Calculated properties

Formula & Symmetry & Theory & Narrowing of HSE06's band gap by spin-orbit coupling [eV] \\
\hline
AgBiSnSe3 & P3m1 & HSE06 with spin-orbit coupling & 0.43 \\